Simulation summary

## 4H-silicon carbide, B incorporated on the Si sublattice, 4H polytype, hexagonal (h) Si site, charge -1
GGA-PBEsol results
radial distance R of the 4 nearest C atoms from B: 1.76 Å
B–C stretching force constant for the 4 nearest C neighbors: 3.2 eV/Å²